Computed values

Ca1 P4 in P2₁/c, (010) facet, t_film = 12.9 Å by HSE06 → computed direct band gap 1.540 eV
Cr1 Rh3 in Pm3̄m, Cd_Cr center, 1/8 substitution by MGGAC → density of states within about 0.4 eV of the Fermi energy 0.954 states/eV per atom, spin polarisation in the vicinity of the Fermi level 22.89 %, net magnetic moment of the simulation cell (spin only) 13.33 μ_B, highest spin moment of any atom 3.010 μ_B